Relaxed structures from a DFT study of these cases:
- C on Ga's site with added H near the interface of Al2O3 on GaN(0001)
- C on Ga's site near the interface of Al2O3 on GaN(0001)

They can include metastable forms and reference structures, such as a clean host or a free molecule. Learned potentials proposed many of the starting structures, and made any amorphous part.

A periodic cell (Al52CGa74H5N75O79, charge +4), relaxed in r2SCAN:
286
Lattice="11.4785 0 0 -0.4415 11.47 0 -0.3313 -0.3754 23.6772" pbc="T T T"
N 0.789 10.103 0.044
N 8.726 2.481 0.109
N 2.52 4.024 0.056
N 10.941 4.807 0.113
N 7.854 5.514 0.051
N 6.527 0.188 0.225
N 0.324 1.711 0.176
N 4.745 6.277 0.17
N 6.957 8.566 0.157
N 3.899 9.375 0.177
N 1.676 7.081 0.255
N 10.037 7.852 0.306
N 9.143 10.912 0.282
Ga 5.144 1.501 0.656
Ga 2.149 2.217 0.669
Ga 10.462 3.035 0.747
Ga 7.338 3.76 0.667
Ga 4.294 4.488 0.735
Ga 2.541 10.646 0.716
Ga 8.284 0.756 0.833
Ga 1.215 5.259 0.774
Ga 9.567 6.024 0.792
Ga 6.543 6.768 0.77
Ga 3.475 7.591 0.801
Ga 0.334 8.379 0.826
Ga 5.656 9.846 0.808
Ga 10.956 11.362 0.771
Ga 8.671 9.109 0.872
N 2.11 2.229 2.649
N 5.183 1.464 2.657
N 10.492 3.006 2.707
N 7.392 3.754 2.678
N 4.303 4.511 2.706
N 1.225 5.284 2.733
N 6.529 6.807 2.737
N 2.548 10.646 2.693
N 10.944 11.41 2.728
N 8.277 0.719 2.767
N 9.61 6.039 2.756
N 3.438 7.578 2.751
N 0.353 8.356 2.79
N 8.716 9.113 2.806
N 5.646 9.874 2.755
Ga 3.429 0.964 3.317
Ga 0.352 1.738 3.324
Ga 5.64 3.234 3.323
Ga 2.548 3.993 3.347
Ga 0.803 10.162 3.349
Ga 6.503 0.205 3.357
Ga 8.727 2.507 3.361
Ga 10.942 4.771 3.377
Ga 7.842 5.517 3.36
Ga 4.767 6.287 3.353
Ga 1.685 7.05 3.362
Ga 10.042 7.823 3.359
Ga 6.952 8.588 3.401
Ga 3.87 9.374 3.357
Ga 9.167 10.909 3.371
N 6.511 0.198 5.309
N 3.42 0.97 5.273
N 0.344 1.748 5.282
N 8.74 2.492 5.321
N 5.644 3.248 5.285
N 2.535 4.019 5.314
N 10.942 4.784 5.34
N 7.858 5.543 5.318
N 4.76 6.311 5.311
N 6.971 8.605 5.349
N 3.868 9.366 5.309
N 0.784 10.174 5.33
N 9.167 10.902 5.323
N 1.663 7.073 5.36
N 10.064 7.84 5.36
Ga 0.356 8.388 5.724
Ga 11.357 -0.012 5.908
Ga 5.178 1.472 5.936
Ga 7.402 3.759 5.947
Ga 4.314 4.521 5.923
Ga 8.273 0.708 5.953
Ga 2.102 2.232 5.952
Ga 10.501 3 5.971
Ga 1.218 5.28 5.99
Ga 9.613 6.044 5.972
Ga 6.53 6.814 5.952
Ga 3.444 7.589 5.956
Ga 8.734 9.126 5.974
Ga 5.629 9.89 5.954
Ga 2.564 10.668 5.969
N 11.319 0.04 7.853
N 8.292 0.677 7.908
N 5.188 1.475 7.878
N 2.093 2.221 7.919
N 10.512 2.995 7.936
N 7.421 3.754 7.896
N 4.317 4.527 7.866
N 9.628 6.053 7.93
N 6.557 6.825 7.898
N 3.435 7.574 7.908
N 8.779 9.103 7.933
N 5.645 9.885 7.899
N 2.665 10.679 7.855
N 1.21 5.288 7.97
H 0.18 10.901 8.088
N 0.424 8.518 8.327
Ga 6.503 0.213 8.549
Ga 8.736 2.461 8.54
Ga 5.638 3.245 8.502
Ga 2.591 3.976 8.546
Ga 4.797 6.3 8.501
Ga 6.968 8.624 8.534
Ga 3.859 9.377 8.528
Ga 3.418 0.933 8.555
Ga 0.348 1.738 8.62
Ga 10.903 4.764 8.614
Ga 7.837 5.525 8.571
Ga 9.177 10.894 8.579
Ga 1.808 6.955 8.677
Ga 9.927 7.768 8.689
C 0.681 9.287 9.268
N 5.625 3.24 10.421
N 4.782 6.311 10.418
N 0.822 9.846 10.359
N 6.477 0.241 10.496
N 3.389 0.909 10.51
N 8.74 2.435 10.472
N 2.612 3.944 10.501
N 7.801 5.514 10.526
N 6.993 8.659 10.459
N 3.86 9.341 10.465
N 9.219 10.858 10.518
N 0.342 1.614 10.612
N 10.877 4.732 10.579
N 1.714 6.971 10.63
N 10.034 7.714 10.605
Ga 7.38 3.695 11.053
Ga 4.388 4.544 11.085
Ga 1.238 5.135 11.066
Ga 6.508 6.857 11.104
Ga 3.518 7.572 11.139
Ga 5.645 9.917 11.088
Ga 8.251 0.672 11.184
Ga 5.144 1.519 11.171
Ga 2.13 2.188 11.207
Ga 10.457 2.921 11.169
Ga 8.746 9.106 11.163
Ga 2.674 10.625 11.198
Ga 9.493 5.95 11.341
Ga 11.286 -0.1 11.367
Ga 0.265 7.954 11.429
H 8.35 0.542 12.709
O 6.59 7.4 12.848
O 4.737 1.93 12.936
O 7.311 3.311 12.857
O 4.818 4.774 12.907
O 1.11 4.983 12.879
O 3.903 7.513 12.915
O 5.297 10.027 12.88
O 1.821 2.397 13.018
O 9.09 8.93 12.957
O -0.191 10.618 12.982
O 2.528 10.771 13.029
O 10.389 2.97 13.083
O 9.033 6.103 13.166
O 0.233 7.76 13.254
Al 8.135 7.647 13.719
Al 5.608 3.282 13.753
Al 0.51 3.534 13.822
Al 5.299 8.421 13.841
Al 8.71 2.893 13.91
Al 4.09 6.059 13.925
Al 0.882 6.295 14.049
Al 4.117 10.942 13.979
Al 10.552 9.146 14.155
Al 1.134 11.094 14.298
Al 2.89 2.344 14.466
O 8.666 1.31 14.739
O 2.502 6.135 14.763
O -0.273 5.151 14.86
O 6.966 8.64 14.865
O 5.566 0.489 15.011
O 4.139 3.561 14.969
Al 9.36 5.716 14.958
O 4.246 9.451 14.984
O 3.104 0.647 15.113
O 0.424 0.742 15.148
O 5.101 6.875 15.082
O 9.647 7.62 15.115
O 6.678 2.971 15.21
O 8.966 4.011 15.192
O 0.684 9.573 15.203
O 9.446 10.252 15.217
O 1.422 3.076 15.334
Al 10.153 0.51 15.393
Al 7.052 1.174 15.603
O 7.548 5.963 15.662
Al 7.961 9.656 15.957
Al 6.51 7.334 16.156
Al 7.451 4.229 16.284
Al 4.548 0.841 16.511
Al 2.49 6.516 16.491
Al 0.659 2.004 16.638
O 7.277 11.114 16.578
Al 4.32 3.951 16.701
Al -0.106 5.129 16.664
O 0.761 6.643 16.709
Al 4.094 9.189 16.678
O 10.354 1.528 16.814
O 2.639 8.226 16.844
Al 0.965 8.985 16.864
O 9.764 5.83 16.966
Al 9.597 7.611 17.058
O 7.96 8.287 17.096
O 6.169 1.463 17.215
O 3.805 2.348 17.244
O 5.899 4.531 17.331
O 3.193 5.192 17.412
O 5.338 8.077 17.367
O 10.745 8.905 17.429
O 0.12 3.627 17.515
O 3.997 10.775 17.48
O 8.496 3.838 17.772
Al 9.523 2.461 18.031
Al 7.143 0.376 18.096
O 1.543 1.4 18.11
O 1.536 9.824 18.446
Al 9.05 5.363 18.707
O 8.496 1.191 18.768
Al 3.261 2.302 18.928
O 9.675 7.209 19.004
Al 5.067 7.688 19.075
Al 10.284 9.35 19.1
Al 1.545 -0.038 19.178
Al 5.872 4.644 19.153
O 5.914 10.803 19.269
O -0.624 11.056 19.283
Al 0.312 3.488 19.385
O 2.143 3.669 19.401
Al 2.912 5.329 19.368
O 4.633 6.017 19.409
O 1.632 6.646 19.403
O 8.695 10.138 19.392
Al 4.104 10.662 19.379
O 10.562 2.222 19.476
O 10.689 4.964 19.479
O 3.741 8.823 19.454
O 3.391 0.603 19.609
O 4.802 3.271 19.64
Al 1.928 8.45 19.641
Al 9.874 0.525 19.69
O 7.506 5.214 19.696
Al -0.224 6.684 19.835
O 6.498 8.098 19.948
Al 7.119 9.69 19.87
O 0.09 8.519 20.085
O 1.577 -0.288 21.13
O 0.516 3.62 21.319
O 3.022 5.172 21.299
O 3.98 10.634 21.339
O 9.328 0.657 21.422
O 6.704 2.074 21.366
Al 5.215 2.951 21.495
O 5.788 4.769 21.547
O 2.022 8.634 21.472
Al 3.16 0.468 21.648
O 3.413 2.298 21.564
O 8.937 3.87 21.578
Al 7.581 5.142 21.614
O 10.777 6.338 21.576
O 7.234 9.766 21.646
O 8.012 6.923 21.74
Al 2.227 3.654 21.816
O 4.828 7.647 21.753
O 10.025 9.278 21.772
Al 0.466 9.593 21.751
Al 8.333 2.147 21.884
Al 10.589 4.533 21.884
Al 6.624 8.077 21.875
Al 4.468 5.905 21.969
Al 3.654 9.005 21.98
Al 9.617 7.543 22.144
Al 8.757 10.494 22.127
H -0.033 1.32 22.83
H 6.222 -0.211 22.878
H 1.339 6.742 22.911
N 3.083 0.527 23.645
N 5.256 2.878 23.663

A periodic cell (Al52CGa74H5N75O79, charge +4), relaxed in r2SCAN:
286
Lattice="11.4785 0 0 -0.4415 11.47 0 -0.3313 -0.3754 23.6772" pbc="T T T"
N 7.843 5.501 0.047
N 0.781 10.092 0.044
N 8.717 2.47 0.109
N 2.511 4.007 0.071
N 10.934 4.795 0.113
N 6.514 0.176 0.232
N 0.317 1.696 0.188
N 4.734 6.264 0.17
N 1.67 7.066 0.249
N 6.944 8.556 0.156
N 3.887 9.366 0.188
N 10.025 7.839 0.293
N 9.134 10.901 0.282
Ga 5.132 1.489 0.666
Ga 2.14 2.201 0.684
Ga 10.452 3.023 0.75
Ga 7.329 3.748 0.666
Ga 4.286 4.477 0.743
Ga 2.525 10.63 0.734
Ga 8.274 0.744 0.83
Ga 1.202 5.249 0.782
Ga 9.556 6.016 0.79
Ga 6.534 6.757 0.767
Ga 3.464 7.579 0.807
Ga 0.322 8.362 0.816
Ga 5.646 9.832 0.817
Ga 10.946 11.345 0.779
Ga 8.662 9.095 0.867
N 5.158 1.443 2.673
N 2.096 2.207 2.67
N 10.479 2.985 2.71
N 7.374 3.734 2.676
N 4.287 4.493 2.712
N 1.212 5.267 2.735
N 9.595 6.019 2.747
N 6.511 6.789 2.732
N 2.518 10.622 2.724
N 10.928 11.384 2.735
N 8.257 0.704 2.763
N 3.423 7.565 2.757
N 0.336 8.328 2.76
N 8.7 9.092 2.794
N 5.625 9.857 2.767
Ga 3.41 0.939 3.331
Ga 0.333 1.712 3.333
Ga 5.624 3.214 3.328
Ga 6.488 0.187 3.359
Ga 8.711 2.488 3.359
Ga 2.53 3.978 3.355
Ga 10.927 4.755 3.38
Ga 7.828 5.499 3.356
Ga 4.75 6.27 3.355
Ga 1.657 7.043 3.385
Ga 10.038 7.806 3.373
Ga 6.941 8.566 3.397
Ga 3.855 9.352 3.363
Ga 0.761 10.107 3.371
Ga 9.144 10.887 3.364
N 6.489 0.183 5.313
N 3.391 0.924 5.336
N 0.327 1.717 5.292
N 8.723 2.474 5.319
N 5.622 3.219 5.293
N 2.523 3.984 5.32
N 10.928 4.761 5.336
N 7.832 5.519 5.308
N 4.741 6.29 5.312
N 1.653 7.044 5.334
N 10.037 7.812 5.32
N 6.938 8.589 5.344
N 0.728 10.11 5.344
N 9.132 10.884 5.309
N 3.833 9.361 5.358
Ga 2.479 10.613 5.841
Ga 11.321 -0.049 5.9
Ga 8.255 0.692 5.95
Ga 5.169 1.448 5.943
Ga 7.388 3.745 5.945
Ga 4.298 4.501 5.923
Ga 2.071 2.214 5.969
Ga 10.484 2.983 5.971
Ga 1.205 5.271 5.991
Ga 9.591 6.036 5.967
Ga 6.512 6.797 5.95
Ga 3.41 7.553 5.957
Ga 0.31 8.311 6
Ga 8.721 9.093 5.954
Ga 5.621 9.877 5.953
N 11.257 0.009 7.841
N 8.255 0.682 7.905
N 5.164 1.438 7.894
N 2.083 2.198 7.939
N 10.511 2.966 7.934
N 7.409 3.74 7.893
N 4.309 4.498 7.867
N 9.59 6.022 7.918
N 6.53 6.812 7.895
N 3.423 7.555 7.911
N 0.319 8.209 7.893
N 8.757 9.092 7.909
N 5.629 9.89 7.906
N 1.216 5.26 7.964
N 2.39 10.572 8.14
H -0.071 10.692 8.092
Ga 8.732 2.459 8.539
Ga 5.646 3.243 8.507
Ga 2.569 3.998 8.549
Ga 4.774 6.272 8.501
Ga 6.994 8.599 8.52
Ga 6.506 0.207 8.578
Ga 0.331 1.698 8.625
Ga 10.898 4.764 8.583
Ga 7.837 5.529 8.56
Ga 1.657 7.076 8.585
Ga 10.084 7.804 8.572
Ga 3.989 9.235 8.601
Ga 9.122 10.88 8.559
Ga 3.458 1.083 8.651
C 1.6 10.295 9.082
N 1.056 10.172 10.169
N 5.653 3.261 10.424
N 4.788 6.322 10.418
N 7.022 8.663 10.448
N 6.515 0.25 10.519
N 8.759 2.451 10.473
N 2.624 3.969 10.503
N 7.815 5.534 10.519
N 10.077 7.754 10.541
N 3.924 9.355 10.504
N 9.252 10.871 10.497
N 3.458 0.965 10.563
N 0.368 1.642 10.613
N 10.89 4.756 10.559
N 1.718 7.034 10.582
Ga 1.246 5.182 11.033
Ga 7.41 3.722 11.06
Ga 4.402 4.557 11.089
Ga 6.519 6.867 11.092
Ga 3.514 7.571 11.14
Ga 8.791 9.109 11.118
Ga 5.715 9.921 11.118
Ga 8.304 0.684 11.188
Ga 5.219 1.554 11.21
Ga 2.146 2.225 11.233
Ga 10.478 2.95 11.159
Ga -0.138 -0.094 11.318
Ga 9.514 5.989 11.303
Ga 2.793 10.677 11.287
Ga 0.271 7.957 11.372
H 8.401 0.555 12.713
O 6.591 7.412 12.836
O 7.327 3.33 12.863
O 4.822 4.781 12.911
O 1.126 5.002 12.853
O 3.896 7.513 12.919
O 9.105 8.935 12.925
O 5.319 10.03 12.898
O -0.129 10.595 12.923
O 4.792 1.933 12.96
O 1.847 2.421 13.042
O 10.407 2.987 13.075
O 9.042 6.121 13.14
O 2.577 10.792 13.084
O 0.242 7.771 13.215
Al 8.143 7.664 13.693
Al 5.622 3.303 13.769
Al 0.52 3.561 13.818
Al 5.305 8.409 13.846
Al 8.733 2.902 13.901
Al 4.083 6.058 13.933
Al 0.888 6.312 14.02
Al 4.163 10.937 14.013
Al 10.567 9.144 14.121
Al 1.147 11.106 14.301
Al 2.883 2.367 14.515
O 8.669 1.326 14.74
O -0.264 5.17 14.842
O 2.492 6.147 14.77
Al 9.361 5.728 14.936
O 6.978 8.641 14.856
O 5.577 0.496 15.038
O 4.14 3.589 14.98
O 4.267 9.444 14.999
O 0.417 0.753 15.115
O 5.111 6.875 15.074
O 9.661 7.626 15.098
O 3.098 0.675 15.155
O 6.678 2.984 15.227
O 8.98 4.021 15.185
O 0.69 9.584 15.194
O 9.452 10.254 15.183
O 1.406 3.096 15.349
Al 10.15 0.51 15.382
Al 7.062 1.191 15.619
O 7.553 5.964 15.651
Al 7.974 9.66 15.945
Al 6.52 7.336 16.151
Al 7.466 4.238 16.29
Al 4.552 0.847 16.531
Al 2.472 6.512 16.503
Al 0.652 1.997 16.638
O 7.299 11.12 16.578
Al 4.336 3.966 16.715
Al -0.12 5.113 16.654
Al 4.094 9.181 16.692
O 10.359 1.497 16.819
O 0.754 6.614 16.753
O 2.627 8.228 16.837
Al 0.967 9.015 16.865
O 9.757 5.832 16.956
Al 9.609 7.612 17.046
O 7.971 8.289 17.084
O 6.177 1.463 17.232
O 3.815 2.361 17.251
O 5.913 4.543 17.346
O 3.203 5.2 17.419
O 5.342 8.066 17.368
O 10.748 8.915 17.421
O 0.079 3.608 17.514
O 3.999 10.773 17.485
O 8.509 3.834 17.77
Al 9.547 2.462 18.03
Al 7.159 0.373 18.103
O 1.547 1.392 18.099
O 1.539 9.83 18.447
Al 9.052 5.363 18.703
O 8.507 1.197 18.771
Al 3.263 2.304 18.931
O 9.682 7.213 18.996
Al 5.065 7.682 19.077
Al 10.279 9.343 19.098
Al 1.543 -0.036 19.181
Al 5.874 4.641 19.17
O 5.917 10.801 19.27
O -0.624 11.049 19.284
Al 0.31 3.489 19.39
O 2.135 3.668 19.387
Al 2.912 5.324 19.374
O 4.632 6.013 19.425
O 1.64 6.644 19.416
O 3.741 8.821 19.445
O 8.691 10.134 19.39
Al 4.106 10.661 19.383
O 10.575 2.213 19.485
O 10.69 4.964 19.474
O 3.39 0.602 19.611
O 4.794 3.27 19.648
Al 1.93 8.449 19.642
Al 9.877 0.522 19.693
O 7.512 5.21 19.698
Al -0.219 6.682 19.831
O 6.494 8.093 19.95
Al 7.118 9.684 19.872
O 0.092 8.517 20.08
O 1.573 -0.29 21.133
O 0.515 3.622 21.321
O 3.017 5.156 21.305
O 3.975 10.628 21.344
O 9.325 0.65 21.424
O 6.699 2.068 21.363
Al 5.21 2.941 21.504
O 5.785 4.762 21.543
O 2.02 8.634 21.473
O 3.403 2.289 21.571
O 8.934 3.861 21.579
Al 7.578 5.134 21.617
O 10.772 6.333 21.57
O 7.23 9.759 21.649
Al 3.153 0.46 21.655
O 8.003 6.916 21.738
Al 0.461 9.589 21.75
Al 2.221 3.644 21.832
O 4.818 7.642 21.756
O 10.021 9.271 21.766
Al 8.326 2.139 21.883
Al 10.585 4.529 21.886
Al 6.616 8.07 21.877
Al 4.463 5.897 21.966
Al 3.648 9.001 21.992
Al 9.609 7.536 22.135
Al 8.754 10.487 22.127
H -0.035 1.303 22.842
H 6.206 -0.228 22.886
H 1.339 6.72 22.904
N 3.072 0.512 23.659
N 5.244 2.865 23.664

A periodic cell (Al52CGa74H5N75O79, charge +4), relaxed in r2SCAN:
286
Lattice="11.4785 0 0 -0.4415 11.47 0 -0.3313 -0.3754 23.6772" pbc="T T T"
N 7.857 5.504 0.044
N 0.792 10.097 0.046
N 8.735 2.468 0.109
N 2.526 4.014 0.068
N 10.948 4.796 0.121
N 6.531 0.18 0.222
N 0.329 1.704 0.176
N 4.748 6.269 0.165
N 6.957 8.558 0.153
N 3.902 9.37 0.19
N 1.68 7.071 0.253
N 10.04 7.842 0.302
N 9.144 10.9 0.279
Ga 5.157 1.494 0.645
Ga 2.152 2.208 0.667
Ga 10.465 3.023 0.747
Ga 7.349 3.746 0.657
Ga 4.308 4.475 0.732
Ga 2.546 10.637 0.715
Ga 8.288 0.745 0.826
Ga 1.221 5.246 0.772
Ga 9.569 6.009 0.783
Ga 6.552 6.755 0.758
Ga 3.483 7.575 0.789
Ga 0.337 8.363 0.812
Ga 5.669 9.838 0.802
Ga 10.953 11.358 0.758
Ga 8.674 9.097 0.863
N 5.176 1.459 2.655
N 2.097 2.224 2.659
N 10.485 2.998 2.712
N 7.382 3.746 2.674
N 4.297 4.502 2.712
N 1.218 5.276 2.733
N 9.598 6.029 2.749
N 6.522 6.801 2.734
N 3.436 7.569 2.746
N 2.537 10.639 2.716
N 10.926 11.409 2.718
N 8.266 0.713 2.766
N 0.344 8.342 2.781
N 8.707 9.11 2.802
N 5.643 9.87 2.756
Ga 6.491 0.203 3.339
Ga 3.424 0.973 3.28
Ga 0.335 1.733 3.316
Ga 8.71 2.504 3.339
Ga 5.631 3.23 3.309
Ga 2.54 3.994 3.331
Ga 7.828 5.51 3.339
Ga 4.762 6.278 3.333
Ga 1.682 7.043 3.337
Ga 10.026 7.813 3.328
Ga 3.875 9.356 3.313
Ga 0.765 10.152 3.3
Ga 10.93 4.77 3.356
Ga 6.942 8.58 3.381
Ga 9.15 10.908 3.354
N 6.483 0.196 5.31
N 3.398 0.965 5.295
N 0.322 1.737 5.294
N 8.717 2.492 5.312
N 5.622 3.232 5.293
N 2.521 4.008 5.316
N 10.93 4.787 5.33
N 7.841 5.537 5.311
N 4.751 6.301 5.309
N 1.665 7.062 5.338
N 10.04 7.835 5.337
N 6.949 8.605 5.348
N 3.855 9.356 5.318
N 0.741 10.159 5.302
N 9.144 10.907 5.322
Ga 0.333 8.35 5.698
Ga 2.531 10.646 5.703
Ga 11.33 -0.022 5.907
Ga 8.248 0.714 5.925
Ga 5.166 1.464 5.924
Ga 2.073 2.233 5.931
Ga 10.473 3.007 5.938
Ga 7.386 3.757 5.923
Ga 4.302 4.51 5.902
Ga 9.595 6.044 5.94
Ga 6.523 6.808 5.93
Ga 3.44 7.563 5.932
Ga 8.72 9.124 5.932
Ga 5.625 9.889 5.931
Ga 1.205 5.277 5.96
N 11.234 0.073 7.881
N 8.216 0.706 7.895
N 5.095 1.424 7.893
N 2.061 2.214 7.915
N 10.469 3.032 7.912
N 7.383 3.758 7.886
N 4.296 4.51 7.859
N 9.618 6.087 7.911
N 6.547 6.829 7.89
N 3.453 7.549 7.911
N 8.763 9.125 7.906
N 5.606 9.896 7.906
N 2.311 10.398 7.947
N 1.195 5.303 7.957
N 0.626 8.602 8.007
C 1.421 9.541 8.029
H -0.029 10.879 8.268
Ga 8.702 2.481 8.523
Ga 5.614 3.238 8.493
Ga 2.562 4.005 8.537
Ga 4.806 6.264 8.493
Ga 6.966 8.62 8.515
Ga 9.078 10.925 8.55
Ga 6.463 0.225 8.567
Ga 0.293 1.796 8.584
Ga 10.881 4.795 8.591
Ga 7.829 5.529 8.552
Ga 3.98 9.24 8.626
Ga 3.384 1.071 8.66
Ga 1.802 6.962 8.676
Ga 9.886 7.8 8.678
N 5.605 3.247 10.412
N 4.773 6.331 10.412
N 6.995 8.676 10.446
N 6.441 0.257 10.513
N 8.716 2.46 10.459
N 2.589 3.991 10.493
N 7.812 5.535 10.511
N 3.813 9.385 10.521
N 9.159 10.895 10.494
N 3.344 0.899 10.559
N 0.325 1.721 10.562
N 10.864 4.776 10.556
N 1.681 7.054 10.612
N 10.073 7.772 10.567
Ga 7.364 3.723 11.049
Ga 11.287 -0.019 11.115
Ga 4.374 4.559 11.082
Ga 1.208 5.204 11.056
Ga 6.512 6.864 11.078
Ga 5.649 9.925 11.089
Ga 8.222 0.709 11.185
Ga 5.123 1.539 11.202
Ga 2.103 2.245 11.223
Ga 10.423 2.981 11.154
Ga 3.499 7.576 11.162
Ga 8.764 9.131 11.161
Ga 9.513 6 11.32
Ga 0.293 8.147 11.436
N 0.694 10.063 11.442
Ga 2.581 10.628 11.373
H 8.313 0.567 12.706
O 6.64 7.365 12.826
O 0.088 10.634 12.772
O 4.723 1.989 12.941
O 7.301 3.335 12.854
O 4.807 4.78 12.896
O 1.092 4.993 12.864
O 3.922 7.493 12.929
O 5.427 9.943 12.894
O 1.83 2.435 13.03
O 9.166 8.924 12.954
O 10.366 2.983 13.06
O 9.07 6.103 13.16
O 2.703 10.836 13.213
O 0.224 7.756 13.285
Al 8.176 7.635 13.697
Al 5.605 3.314 13.763
Al 0.481 3.539 13.816
Al 8.693 2.881 13.903
Al 4.072 6.025 13.948
Al 5.371 8.319 13.851
Al 0.869 6.287 14.049
Al 4.312 10.808 13.991
Al 10.58 9 14.273
Al 1.278 11.145 14.41
Al 2.876 2.4 14.505
O 8.637 1.288 14.723
O 2.487 6.135 14.772
O 0.369 0.728 14.943
O -0.278 5.137 14.86
O 7.022 8.578 14.858
O 5.51 0.513 15.011
O 4.133 3.62 14.994
Al 9.36 5.683 14.973
O 4.374 9.377 15.022
O 5.146 6.813 15.066
O 9.676 7.586 15.142
O 6.669 2.966 15.213
O 8.976 3.975 15.197
O 0.701 9.603 15.22
O 9.467 10.216 15.2
Al 10.142 0.489 15.338
O 2.989 0.776 15.306
O 1.38 3.095 15.336
Al 7.024 1.163 15.604
O 7.571 5.924 15.665
Al 7.98 9.621 15.962
Al 6.537 7.287 16.171
Al 7.464 4.199 16.311
Al 4.494 0.856 16.541
Al 2.474 6.509 16.506
O 7.251 11.075 16.54
Al 0.675 1.992 16.629
Al 4.342 3.974 16.739
Al -0.108 5.091 16.672
O 0.754 6.604 16.737
Al 4.121 9.158 16.715
O 10.392 1.478 16.762
O 2.634 8.227 16.813
Al 0.981 9.011 16.897
O 9.764 5.797 16.971
Al 9.613 7.574 17.113
O 7.976 8.255 17.101
O 6.164 1.437 17.211
O 3.831 2.386 17.304
O 5.928 4.532 17.366
O 3.209 5.21 17.425
O 5.351 8.02 17.372
O 10.756 8.894 17.432
O 0.084 3.58 17.516
O 3.997 10.76 17.473
O 8.521 3.795 17.777
Al 9.585 2.432 17.996
Al 7.156 0.351 18.079
O 1.526 1.343 18.059
O 1.55 9.817 18.458
O 8.538 1.153 18.704
Al 9.07 5.316 18.722
Al 3.355 2.329 19.01
O 9.695 7.188 19.003
Al 5.079 7.665 19.093
Al 10.295 9.336 19.117
Al 1.552 -0.036 19.176
Al 5.9 4.637 19.205
O 5.923 10.785 19.256
O -0.614 11.034 19.298
Al 0.328 3.463 19.399
O 2.156 3.655 19.382
Al 2.92 5.32 19.385
O 4.644 5.998 19.43
O 1.652 6.639 19.41
O 3.75 8.809 19.422
O 8.698 10.114 19.37
Al 4.111 10.651 19.383
O 10.582 2.192 19.47
O 10.722 4.95 19.462
O 3.402 0.598 19.598
Al 9.88 0.505 19.685
O 4.839 3.263 19.679
O 7.54 5.198 19.708
Al 1.942 8.44 19.656
Al -0.204 6.665 19.841
O 6.512 8.083 19.948
Al 7.127 9.676 19.872
O 0.105 8.5 20.085
O 1.589 -0.294 21.127
O 0.53 3.609 21.318
O 3.029 5.154 21.303
O 3.983 10.62 21.33
O 9.331 0.639 21.409
O 6.732 2.067 21.351
O 3.413 2.285 21.544
O 5.807 4.77 21.538
O 2.036 8.633 21.477
Al 5.25 2.937 21.555
O 8.96 3.858 21.58
Al 7.602 5.133 21.646
O 10.784 6.32 21.573
O 7.241 9.758 21.642
Al 3.164 0.456 21.66
O 8.024 6.919 21.737
O 4.829 7.643 21.743
Al 2.236 3.642 21.844
O 10.033 9.269 21.758
Al 0.475 9.591 21.759
Al 8.347 2.135 21.892
Al 10.605 4.517 21.908
Al 6.633 8.068 21.884
Al 4.477 5.896 21.972
Al 3.663 9 22.004
Al 9.627 7.533 22.145
Al 8.762 10.484 22.131
H -0.027 1.318 22.831
H 6.236 -0.225 22.877
H 1.344 6.726 22.909
N 3.087 0.521 23.648
N 5.258 2.873 23.651
